DFT results

Compound; Space group; Theory; Result
Ba2Fe3F10; P21/c; r²SCAN+U; formation energy -3.21 eV per atom
AgVI3; R-3; r²SCAN+U+rVV10; formation energy -0.55 eV per atom
LaAuZnAl2; I-4m2; DFT (r2SCAN); "electrons per atom (filled shells, Zn 3d) 9.9; band centre from the Fermi level (filled shells, Zn 3d) -7.51 eV; electrons per atom (filled shells, Al 3p) 2.6; band centre from the Fermi level (filled shells, Al 3p) -2.64 eV"
La4AlSi3; Pmm2; DFT (r2SCAN); "nearest neighbours (Si–Si) 2.52 Å; nearest neighbours (Al–Si) 2.55 Å; nearest neighbours (La–Si) 3.19 Å; nearest neighbours (La–Al) 3.21 Å"
TlCaSeCl; R3m; r²SCAN+rVV10; distance to the next valence band 0.25 eV
ScTi2TaC4; I4/mmm; DFT (r2SCAN); "states at Fermi level with spin-orbit coupling 0.13 per eV per atom; cohesive energy with spin-orbit coupling 7.27 eV/atom"
Y2Au4Ga3Al; P-4m2; DFT (r2SCAN); bulk modulus 112 GPa
KCdB3O6; C2/c; DFT (r2SCAN); "energy above hull 15 meV/atom; cohesive energy 5.76 eV/atom; density 3.26 g/cm³"
VSe2; R-3m; r²SCAN+rVV10; "resistivity times mean free path along worst axis 900 ×10⁻¹⁶ Ω m²; spin polarisation of current -64 %"
SrAgBiF6; P4_2nm; DFT (r2SCAN); "hole mass (in the ab plane) 12 m_e; hole mass (along c) 20 m_e"
Y3Pd2Zn7; R-3m; DFT (r2SCAN); "reflectance (450 nm) 37 %; reflectance (550 nm) 57 %; reflectance (633 nm) 69 %; reflectance (650 nm) 71 %"
Sc3MgHf; P21/m; DFT (r2SCAN); "states at the Fermi level per eV per atom of its element (Sc 3d) 0.99; states at the Fermi level per eV per atom of its element (Hf 5d) 1.06"